DFT results

r²SCAN predicts that MgZnO2 (Cm) has a shortest distance from Zn to another atom of 1.968 Å.